Calculated properties

amorphous In-Ga-Zn oxide (In:Ga:Zn = 1:1:4), O atom (bonded to 2 In and 2 Zn; 3.49 Å from the defect) at an O vacancy with one H 3.4 Å away (charge -1; as H on metal; the missing O was bonded to 1 Ga and 2 Zn; the metals nearest to the vacant site are Zn at 1.6 Å, Zn at 1.7 Å, Zn at 2.1 Å, Zn at 2.2 Å and Zn at 3.3 Å) by DFT-r2SCAN (remark: not checked against measurements; a learned potential made the glass; it may ionize in a larger cell; metals trap two of the electrons, and in HSE06 such forms are almost never as stable as charge +1; includes a lasting rearrangement of the glass; without the cell's charged background, about 0.2 eV higher per unit of positive charge; with the core hole its sign may differ) => initial-state O 1s binding-energy shift (relative to its element's mean in the defect-free film) -0.42 eV, initial-state O 1s binding-energy shift (relative to the same atom without the defect) -0.04 eV
amorphous ternary oxide containing gallium and zinc in a mole ratio of 1 to 2, O atom (bonded to 1 Ga and 3 Zn; 3.37 Å from the defect) at interstitial H (charge +1; as a hydroxyl; nearest metals Ga at 2.2 Å, Ga at 2.4 Å, Zn at 2.5 Å, Zn at 2.7 Å and Zn at 2.9 Å) by DFT-r2SCAN (remark: not checked against measurements; a learned potential made the glass; without the cell's charged background, about 0.2 eV higher per unit of positive charge; with the core hole its sign may differ) => initial-state O 1s binding-energy shift (relative to its element's mean in the defect-free film) 0.36 eV, initial-state O 1s binding-energy shift (relative to the same atom without the defect) 0.09 eV
glassy Ga₂O₃, O atom (neighbours Ga at 1.77 Å (which has 4 O), Ga at 1.83 Å (4 O), Ga at 2.19 Å (6 O); 3.29 Å from the defect) at an O vacancy holding one H (charge +1; as H on metal; the missing O was bonded to 3 Ga; nearest metals Ga at 1.7 Å, Ga at 1.9 Å, Ga at 2.8 Å, Ga at 2.9 Å and Ga at 3.2 Å) by DFT-r2SCAN (remark: not checked against measurements; a learned potential made the glass; without the cell's charged background, about 0.2 eV higher per unit of positive charge; with the core hole its sign may differ) => initial-state O 1s binding-energy shift (relative to its element's mean in the defect-free film) 0.21 eV, initial-state O 1s binding-energy shift (relative to the same atom without the defect) 0.41 eV
InGaZnO₄ quenched into the amorphous state at 3 K ps⁻¹, O atom (bonded to 2 In and 1 Ga; 3.15 Å from the defect) at an O vacancy (charge +2; the missing O was bonded to 1 Ga and 2 Zn; nearest metals Zn at 2.2 Å, Ga at 2.7 Å, Zn at 2.8 Å, Zn at 3.0 Å and Ga at 3.5 Å) by DFT-r2SCAN (remark: not checked against measurements; a learned potential made the glass; includes a lasting rearrangement of the glass; without the cell's charged background, about 0.2 eV higher per unit of positive charge; with the core hole its sign may differ) => initial-state O 1s binding-energy shift (relative to its element's mean in the defect-free film) 0.57 eV, initial-state O 1s binding-energy shift (relative to the same atom without the defect) 0.66 eV
amorphous phase of In-Ga-Zn-O with 2:1:3 cation stoichiometry, O atom (bonded to 1 In, 1 Ga and 1 Zn; 3.30 Å from the defect) at interstitial H (charge +1; as a hydroxyl; nearest metals In at 2.7 Å, In at 2.8 Å, Zn at 2.8 Å, Zn at 2.8 Å and Ga at 3.1 Å) by DFT-r2SCAN (remark: not checked against measurements; a learned potential made the glass; includes a lasting rearrangement of the glass; without the cell's charged background, about 0.2 eV higher per unit of positive charge; with the core hole its sign may differ) => initial-state O 1s binding-energy shift (relative to its element's mean in the defect-free film) 0.13 eV, initial-state O 1s binding-energy shift (relative to the same atom without the defect) 0.06 eV
amorphous phase of In-Ga-Zn-O with 5:1:6 cation stoichiometry, O atom (bonded to 1 In and 3 Zn; 3.02 Å from the defect) at an O vacancy holding one H (charge -1; as H on metal; the missing O was bonded to 2 In and 2 Zn; nearest metals Zn at 2.0 Å, In at 2.0 Å, Zn at 2.2 Å, In at 2.4 Å and Zn at 3.1 Å) by DFT-r2SCAN (remark: not checked against measurements; a learned potential made the glass; it may ionize in a larger cell; metals trap two of the electrons, and in HSE06 such forms are almost never as stable as charge +1; without the cell's charged background, about 0.2 eV higher per unit of positive charge; with the core hole its sign may differ) => initial-state O 1s binding-energy shift (relative to its element's mean in the defect-free film) 0.25 eV, initial-state O 1s binding-energy shift (relative to the same atom without the defect) 0.06 eV
amorphous phase of In-Ga-Zn-O with 1:2:1 cation stoichiometry, O atom (bonded to 1 In and 2 Ga; 3.04 Å from the defect) at an O vacancy holding one H (charge +1; as H on metal; the missing O was bonded to 2 In and 1 Ga; nearest metals Ga at 1.9 Å, In at 2.3 Å, In at 2.3 Å, Zn at 3.0 Å and In at 3.7 Å) by DFT-r2SCAN (remark: not checked against measurements; a learned potential made the glass; without the cell's charged background, about 0.2 eV higher per unit of positive charge; with the core hole its sign may differ) => initial-state O 1s binding-energy shift (relative to its element's mean in the defect-free film) 0.04 eV, initial-state O 1s binding-energy shift (relative to the same atom without the defect) 0.25 eV
amorphous In-Ga-Zn oxide (In:Ga:Zn = 3:2:1), O atom (bonded to 4 In; 3.86 Å from the defect) at interstitial H (charge -1; as H on metal; nearest metals In at 1.8 Å, Ga at 1.9 Å, Ga at 2.3 Å, In at 2.6 Å and Ga at 3.7 Å) by DFT-r2SCAN (remark: not checked against measurements; a learned potential made the glass; usually not the lowest form at this charge; includes a lasting rearrangement of the glass; without the cell's charged background, about 0.2 eV higher per unit of positive charge; with the core hole its sign may differ) => initial-state O 1s binding-energy shift (relative to its element's mean in the defect-free film) 0.04 eV, initial-state O 1s binding-energy shift (relative to the same atom without the defect) -0.03 eV
amorphous ternary oxide containing indium and zinc in a mole ratio of 5 to 1, O atom (bonded to 3 In; 3.98 Å from the defect) at interstitial H (charge -1; as a hydroxyl; nearest metals Zn at 2.5 Å, In at 2.6 Å, In at 2.6 Å, In at 2.7 Å and In at 3.1 Å) by DFT-r2SCAN (remark: not checked against measurements; a learned potential made the glass; it may ionize in a larger cell; metals trap two of the electrons, and in HSE06 such forms are almost never as stable as charge +1; includes a lasting rearrangement of the glass; without the cell's charged background, about 0.2 eV higher per unit of positive charge; with the core hole its sign may differ) => initial-state O 1s binding-energy shift (relative to its element's mean in the defect-free film) -0.37 eV, initial-state O 1s binding-energy shift (relative to the same atom without the defect) -0.09 eV
amorphous phase of In-Ga-Zn-O with 3:1:2 cation stoichiometry, O atom (bonded to 2 In and 2 Zn; 3.04 Å from the defect) at an O vacancy holding one H (charge -1; as H on metal; the missing O was bonded to 1 In, 1 Ga and 2 Zn; nearest metals Ga at 2.0 Å, Zn at 2.1 Å, Zn at 2.1 Å, In at 2.5 Å and Ga at 3.3 Å) by DFT-r2SCAN (remark: not checked against measurements; a learned potential made the glass; it may ionize in a larger cell; metals trap two of the electrons, and in HSE06 such forms are almost never as stable as charge +1; without the cell's charged background, about 0.2 eV higher per unit of positive charge; with the core hole its sign may differ) => initial-state O 1s binding-energy shift (relative to its element's mean in the defect-free film) 0.14 eV, initial-state O 1s binding-energy shift (relative to the same atom without the defect) 0.06 eV
amorphous ternary oxide containing gallium and zinc in a mole ratio of 1 to 1, O atom (bonded to 1 Ga and 3 Zn; 2.60 Å from the defect) at an O vacancy (charge 0; the missing O was bonded to 1 Ga and 3 Zn; nearest metals Zn at 1.4 Å, Zn at 1.8 Å, Zn at 2.1 Å, Ga at 2.2 Å and Ga at 3.5 Å) by DFT-r2SCAN (remark: not checked against measurements; a learned potential made the glass; with the core hole its sign may differ) => initial-state O 1s binding-energy shift (relative to its element's mean in the defect-free film) 0.41 eV, initial-state O 1s binding-energy shift (relative to the same atom without the defect) 0.19 eV
amorphous In-Zn oxide (In:Zn = 2:1), O atom (bonded to 1 In and 2 Zn; 1.99 Å from the defect) at interstitial H (charge +1; as a hydroxyl; nearest metals Zn at 2.4 Å, Zn at 2.6 Å, In at 2.7 Å, In at 2.9 Å and In at 2.9 Å) by DFT-r2SCAN (remark: not checked against measurements; a learned potential made the glass; without the cell's charged background, about 0.2 eV higher per unit of positive charge; with the core hole its sign may differ) => initial-state O 1s binding-energy shift (relative to its element's mean in the defect-free film) -0.02 eV, initial-state O 1s binding-energy shift (relative to the same atom without the defect) 0.27 eV
amorphous In-Ga oxide (In:Ga = 1:1), O atom (bonded to 1 In and 2 Ga; 2.53 Å from the defect) at interstitial H (charge +1; as a hydroxyl; nearest metals In at 2.7 Å, In at 2.7 Å, In at 2.8 Å, Ga at 3.0 Å and Ga at 3.4 Å) by DFT-r2SCAN (remark: not checked against measurements; a learned potential made the glass; without the cell's charged background, about 0.2 eV higher per unit of positive charge; with the core hole its sign may differ) => initial-state O 1s binding-energy shift (relative to its element's mean in the defect-free film) 0.46 eV, initial-state O 1s binding-energy shift (relative to the same atom without the defect) 0.09 eV
amorphous In-Ga-Zn oxide (In:Ga:Zn = 2:1:1), O atom (neighbours Zn at 1.90 Å (which has 3 O), In at 2.11 Å (6 O), In at 2.16 Å (3 O); 2.75 Å from the defect) at an O vacancy with one H 2.3 Å away (charge -1; as H on metal; the missing O was bonded to 1 In, 1 Ga and 1 Zn; the metals nearest to the vacant site are Ga at 1.6 Å, In at 1.8 Å, Zn at 2.6 Å, Zn at 2.9 Å and Ga at 3.4 Å) by DFT-r2SCAN (remark: not checked against measurements; a learned potential made the glass; metals trap two of the electrons, and in HSE06 such forms are almost never as stable as charge +1; without the cell's charged background, about 0.2 eV higher per unit of positive charge; with the core hole its sign may differ) => initial-state O 1s binding-energy shift (relative to its element's mean in the defect-free film) -0.67 eV, initial-state O 1s binding-energy shift (relative to the same atom without the defect) -0.56 eV
amorphous ternary oxide containing gallium and zinc in a mole ratio of 2 to 1, O atom (bonded to 1 Ga and 2 Zn; 2.10 Å from the defect) at an O vacancy with one H 3.6 Å away (charge -1; as H on metal; the missing O was bonded to 2 Ga and 1 Zn; the metals nearest to the vacant site are Ga at 1.5 Å, Ga at 1.6 Å, Zn at 2.1 Å, Ga at 3.2 Å and Ga at 3.2 Å) by DFT-r2SCAN (remark: not checked against measurements; a learned potential made the glass; metals trap two of the electrons; includes a lasting rearrangement of the glass; without the cell's charged background, about 0.2 eV higher per unit of positive charge; with the core hole its sign may differ) => initial-state O 1s binding-energy shift (relative to its element's mean in the defect-free film) -1.12 eV, initial-state O 1s binding-energy shift (relative to the same atom without the defect) 0.26 eV
amorphous phase of In-Ga-Zn-O with 2:1:2 cation stoichiometry, O atom (bonded to 1 Ga and 2 Zn; to 1 Ga and 3 Zn without the defect; 2.51 Å from the defect) at an O vacancy (charge +2; the missing O was bonded to 1 In, 1 Ga and 1 Zn; nearest metals Zn at 2.7 Å, Zn at 2.7 Å, Ga at 2.8 Å, In at 3.1 Å and Ga at 3.6 Å) by DFT-r2SCAN (remark: not checked against measurements; a learned potential made the glass; includes a lasting rearrangement of the glass; without the cell's charged background, about 0.2 eV higher per unit of positive charge; with the core hole its sign may differ) => initial-state O 1s binding-energy shift (relative to its element's mean in the defect-free film) 0.02 eV, initial-state O 1s binding-energy shift (relative to the same atom without the defect) -0.46 eV
amorphous phase of In-Ga-Zn-O with 1:1:2 cation stoichiometry, O atom (bonded to 2 In and 2 Zn; 3.06 Å from the defect) at interstitial H (charge -1; as H on metal; nearest metals Zn at 1.6 Å, Zn at 1.9 Å, Ga at 2.5 Å, Zn at 2.6 Å and Ga at 3.0 Å) by DFT-r2SCAN (remark: not checked against measurements; a learned potential made the glass; usually not the lowest form at this charge; without the cell's charged background, about 0.2 eV higher per unit of positive charge; with the core hole its sign may differ) => initial-state O 1s binding-energy shift (relative to its element's mean in the defect-free film) -0.29 eV, initial-state O 1s binding-energy shift (relative to the same atom without the defect) -0.04 eV
amorphous phase of In-Ga-Zn-O with 2:3:1 cation stoichiometry, O atom (bonded to 3 In; 2.91 Å from the defect) at interstitial H (charge +1; as a hydroxyl; nearest metals Ga at 2.5 Å, In at 2.7 Å, In at 2.9 Å, Zn at 3.1 Å and Ga at 3.1 Å) by DFT-r2SCAN (remark: not checked against measurements; a learned potential made the glass; without the cell's charged background, about 0.2 eV higher per unit of positive charge; with the core hole its sign may differ) => initial-state O 1s binding-energy shift (relative to its element's mean in the defect-free film) -0.36 eV, initial-state O 1s binding-energy shift (relative to the same atom without the defect) 0.09 eV
amorphous ternary oxide containing gallium and zinc in a mole ratio of 1 to 5, O atom (neighbours Ga at 1.92 Å (which has 4 O), Zn at 1.97 Å (4 O), Zn at 2.05 Å (4 O), Zn at 2.13 Å (3 O); 2.51 Å from the defect) at an O vacancy holding one H (charge -1; as H on metal; the missing O was bonded to 1 Ga and 3 Zn; nearest metals Ga at 1.6 Å, Zn at 1.8 Å, Zn at 2.1 Å, Zn at 2.7 Å and Ga at 3.2 Å) by DFT-r2SCAN (remark: not checked against measurements; a learned potential made the glass; metals trap two of the electrons, and in HSE06 such forms are almost never as stable as charge +1; without the cell's charged background, about 0.2 eV higher per unit of positive charge; with the core hole its sign may differ) => initial-state O 1s binding-energy shift (relative to its element's mean in the defect-free film) 0.32 eV, initial-state O 1s binding-energy shift (relative to the same atom without the defect) -0.47 eV
amorphous ternary oxide containing indium and gallium in a mole ratio of 2 to 1, O atom (neighbours Ga at 1.88 Å (which has 4 O), In at 2.18 Å (5 O), In at 2.19 Å (6 O), In at 2.22 Å (5 O); 3.11 Å from the defect) at interstitial H (charge -1; as H on metal; nearest metals In at 1.9 Å, In at 2.3 Å, Ga at 3.0 Å, Ga at 3.1 Å and In at 3.2 Å) by DFT-r2SCAN (remark: not checked against measurements; a learned potential made the glass; usually not the lowest form at this charge; without the cell's charged background, about 0.2 eV higher per unit of positive charge; with the core hole its sign may differ) => initial-state O 1s binding-energy shift (relative to its element's mean in the defect-free film) 0.47 eV, initial-state O 1s binding-energy shift (relative to the same atom without the defect) -0.43 eV
amorphous In-Ga-Zn oxide (In:Ga:Zn = 10:1:1), O atom (bonded to 3 In; 3.87 Å from the defect) at interstitial H (charge +1; as a hydroxyl; nearest metals In at 2.7 Å, In at 2.7 Å, In at 2.9 Å, Zn at 3.1 Å and In at 3.1 Å) by DFT-r2SCAN (remark: not checked against measurements; a learned potential made the glass; without the cell's charged background, about 0.2 eV higher per unit of positive charge; with the core hole its sign may differ) => initial-state O 1s binding-energy shift (relative to its element's mean in the defect-free film) 0.05 eV, initial-state O 1s binding-energy shift (relative to the same atom without the defect) 0.21 eV
amorphous ternary oxide containing indium and gallium in a mole ratio of 1 to 5, O atom (bonded to 3 Ga; 3.00 Å from the defect) at an O vacancy holding two H (charge +2; as one H on metal and a hydroxyl; the missing O was bonded to 3 Ga; nearest metals Ga at 1.8 Å, Ga at 2.1 Å, Ga at 2.1 Å, Ga at 3.1 Å and Ga at 3.6 Å) by DFT-r2SCAN (remark: not checked against measurements; a learned potential made the glass; without the cell's charged background, about 0.2 eV higher per unit of positive charge; with the core hole its sign may differ) => initial-state O 1s binding-energy shift (relative to its element's mean in the defect-free film) -0.09 eV, initial-state O 1s binding-energy shift (relative to the same atom without the defect) -0.08 eV
amorphous In-Ga-Zn oxide (In:Ga:Zn = 1:4:1), O atom (bonded to 2 Ga and 1 Zn; 2.66 Å from the defect) at interstitial H (charge -1; as H on metal; nearest metals Ga at 1.7 Å, Zn at 1.9 Å, Ga at 2.5 Å, Ga at 2.6 Å and Ga at 3.2 Å) by DFT-r2SCAN (remark: not checked against measurements; a learned potential made the glass; usually not the lowest form at this charge; without the cell's charged background, about 0.2 eV higher per unit of positive charge; with the core hole its sign may differ) => initial-state O 1s binding-energy shift (relative to its element's mean in the defect-free film) -0.63 eV, initial-state O 1s binding-energy shift (relative to the same atom without the defect) -0.25 eV
amorphous phase of In-Ga-Zn-O with 1:3:6 cation stoichiometry, O atom (neighbours Zn at 1.96 Å (which has 4 O), Zn at 2.00 Å (4 O), Zn at 2.05 Å (4 O), Zn at 2.19 Å (4 O), In at 2.60 Å (6 O)), defect-free, quenched sample 5 by DFT-r2SCAN (remark: not checked against measurements; a learned potential made the glass) => initial-state O 1s binding-energy shift (relative to its element's mean in the defect-free film) 0.40 eV
amorphous ternary oxide containing indium and zinc in a mole ratio of 1 to 3, O atom (bonded to 1 In and 2 Zn; to 1 In and 3 Zn without the defect; 3.00 Å from the defect) at an O vacancy holding two H (charge +2; as one H on metal and a hydroxyl; the missing O was bonded to 1 In and 3 Zn; nearest metals In at 1.9 Å, Zn at 2.2 Å, Zn at 2.2 Å, Zn at 2.3 Å and In at 3.3 Å) by DFT-r2SCAN (remark: not checked against measurements; a learned potential made the glass; without the cell's charged background, about 0.2 eV higher per unit of positive charge; with the core hole its sign may differ) => initial-state O 1s binding-energy shift (relative to its element's mean in the defect-free film) 0.10 eV, initial-state O 1s binding-energy shift (relative to the same atom without the defect) 0.17 eV
amorphous phase of In-Ga-Zn-O with 4:1:1 cation stoichiometry, O atom (bonded to 3 In; 3.99 Å from the defect) at interstitial H (charge -1; as a hydroxyl; nearest metals In at 2.4 Å, Ga at 2.5 Å, In at 2.5 Å, In at 2.6 Å and Zn at 2.7 Å) by DFT-r2SCAN (remark: not checked against measurements; a learned potential made the glass; it may ionize in a larger cell; metals trap two of the electrons, and in HSE06 such forms are almost never as stable as charge +1; includes a lasting rearrangement of the glass; without the cell's charged background, about 0.2 eV higher per unit of positive charge; with the core hole its sign may differ) => initial-state O 1s binding-energy shift (relative to its element's mean in the defect-free film) 0.17 eV, initial-state O 1s binding-energy shift (relative to the same atom without the defect) 0.25 eV
amorphous In-Zn oxide (In:Zn = 1:2), O atom (bonded to 4 Zn; 2.78 Å from the defect) at an O vacancy (charge +2; the missing O was bonded to 2 In and 2 Zn; nearest metals Zn at 2.2 Å, Zn at 2.7 Å, In at 2.8 Å, In at 3.0 Å and Zn at 3.1 Å) by DFT-r2SCAN (remark: not checked against measurements; a learned potential made the glass; without the cell's charged background, about 0.2 eV higher per unit of positive charge; with the core hole its sign may differ) => initial-state O 1s binding-energy shift (relative to its element's mean in the defect-free film) 0.47 eV, initial-state O 1s binding-energy shift (relative to the same atom without the defect) 0.22 eV
amorphous ternary oxide containing indium and zinc in a mole ratio of 1 to 1, O atom (bonded to 3 In; 1.62 Å from the defect) at interstitial H (charge -1; as a hydroxyl; nearest metals In at 2.5 Å, In at 2.7 Å, In at 2.8 Å, In at 2.8 Å and In at 3.1 Å) by DFT-r2SCAN (remark: not checked against measurements; a learned potential made the glass; it may ionize in a larger cell; metals trap two of the electrons, and in HSE06 such forms are almost never as stable as charge +1; without the cell's charged background, about 0.2 eV higher per unit of positive charge; with the core hole its sign may differ) => initial-state O 1s binding-energy shift (relative to its element's mean in the defect-free film) -0.16 eV, initial-state O 1s binding-energy shift (relative to the same atom without the defect) 0.08 eV
amorphous ternary oxide containing gallium and zinc in a mole ratio of 5 to 1, O atom (bonded to 3 Ga; 3.35 Å from the defect) at interstitial H (charge +1; as a hydroxyl; nearest metals Ga at 2.4 Å, Ga at 2.5 Å, Ga at 2.9 Å, Ga at 3.1 Å and Zn at 3.3 Å) by DFT-r2SCAN (remark: not checked against measurements; a learned potential made the glass; without the cell's charged background, about 0.2 eV higher per unit of positive charge; with the core hole its sign may differ) => initial-state O 1s binding-energy shift (relative to its element's mean in the defect-free film) 0.08 eV, initial-state O 1s binding-energy shift (relative to the same atom without the defect) -0.04 eV
amorphous ternary oxide containing indium and gallium in a mole ratio of 3 to 1, O atom (bonded to 4 In; 2.94 Å from the defect) at interstitial H (charge -1; as a hydroxyl; nearest metals In at 2.6 Å, In at 2.6 Å, In at 3.0 Å, In at 3.0 Å and Ga at 3.2 Å) by DFT-r2SCAN (remark: not checked against measurements; a learned potential made the glass; it may ionize in a larger cell; metals trap two of the electrons, and in HSE06 such forms are almost never as stable as charge +1; includes a lasting rearrangement of the glass; without the cell's charged background, about 0.2 eV higher per unit of positive charge; with the core hole its sign may differ) => initial-state O 1s binding-energy shift (relative to its element's mean in the defect-free film) -0.45 eV, initial-state O 1s binding-energy shift (relative to the same atom without the defect) -0.15 eV
amorphous phase of In-Ga-Zn-O with 5:1:3 cation stoichiometry, O atom (bonded to 2 In and 2 Zn; 2.65 Å from the defect) at an O vacancy holding two H (charge 0; as two H on metals; the missing O was bonded to 2 In, 1 Ga and 1 Zn; nearest metals Zn at 2.1 Å, Ga at 2.1 Å, In at 2.2 Å, In at 2.3 Å and In at 3.4 Å) by DFT-r2SCAN (remark: not checked against measurements; a learned potential made the glass; with the core hole its sign may differ) => initial-state O 1s binding-energy shift (relative to its element's mean in the defect-free film) -0.08 eV, initial-state O 1s binding-energy shift (relative to the same atom without the defect) -0.05 eV
amorphous In2O3, O atom (bonded to 4 In; 2.92 Å from the defect) at interstitial H (charge -1; as H on metal; nearest metals In at 1.8 Å, In at 2.0 Å, In at 3.1 Å, In at 3.2 Å and In at 3.2 Å) by DFT-r2SCAN (remark: not checked against measurements; a learned potential made the glass; usually not the lowest form at this charge; without the cell's charged background, about 0.2 eV higher per unit of positive charge; with the core hole its sign may differ) => initial-state O 1s binding-energy shift (relative to its element's mean in the defect-free film) 0.26 eV, initial-state O 1s binding-energy shift (relative to the same atom without the defect) 0.03 eV